Computed values

GdNbSe4 in C2/c / MS-B86bl / density of states within about 0.4 eV of the Fermi level: 0.131 states/eV per atom / spin polarisation near the Fermi level: 8.29 % / largest spin moment on one atom: 6.834 μB
W4PdGaS8 in F-43m / r2SCAN meta-GGA (remark: doubtful: the average over energy may be far from the value at the Fermi level itself, and can even change the other way) / density of states within about 0.4 eV of the Fermi level: 0.431 states/eV per atom
CuMoO4-III in P-1, under biaxial strain of +2% in the (001) plane / AM05 / density of states within about 0.4 eV of the Fermi level: 0.413 states/eV per atom / largest spin moment on one atom: 0.002 μB
bcc Fe in Im-3m, up-up-down magnetic order / r2SCAN meta-GGA / density of states within about 0.4 eV of the Fermi level: 0.955 states/eV per atom / spin polarisation near the Fermi level: 6.01 % / largest spin moment on one atom: 2.670 μB; vs lab value: Fe (Im-3m): ordered moment 2.2 μB (for Fe, polarized neutron diffraction)
AgIn5 in I4/mcm / HSE12 (remark: doubtful) / density of states within about 0.4 eV of the Fermi level: 0.309 states/eV per atom
Au6CuV in P4/mmm / WC / density of states within about 0.4 eV of the Fermi level: 0.700 states/eV per atom / largest spin moment on one atom: 2.699 μB
Se6SnTa3Te2 in P3m1, under 4.5 GPa pressure / mBEEF / density of states within about 0.4 eV of the Fermi level: 0.516 states/eV per atom
CuMnSi4V10 in I-42m, under 20 GPa pressure / DFT-LDA / density of states within about 0.4 eV of the Fermi level: 0.703 states/eV per atom